[r2SCAN] SrRuRhGe2 (I-4m2): interband contribution to ε2 at 3 eV = 12, interband contribution to ε2 at 5 eV = 7.6
[r2SCAN] ScTiCoNi (F-43m): interband contribution to ε2 at 0.5 eV = 45, interband contribution to ε2 at 0.75 eV = 25, interband contribution to ε2 at 1 eV = 20, interband contribution to ε2 at 1.25 eV = 20, interband contribution to ε2 at 1.5 eV = 23, interband contribution to ε2 at 2 eV = 17
[r2SCAN] Ca2PdAs (P2_1/m): interband contribution to ε2 at 0.5 eV = 15, interband contribution to ε2 at 0.75 eV = 3.9, interband contribution to ε2 at 1 eV = 3.6, interband contribution to ε2 at 1.25 eV = 9.3, interband contribution to ε2 at 1.5 eV = 10, interband contribution to ε2 at 2 eV = 12
[r2SCAN] Na3Li4Sn2 (P-3m1): interband contribution to ε2 at 0.5 eV = 18, interband contribution to ε2 at 0.75 eV = 5.4, interband contribution to ε2 at 1 eV = 2.8, interband contribution to ε2 at 1.25 eV = 10, interband contribution to ε2 at 1.5 eV = 27, interband contribution to ε2 at 2 eV = 8.1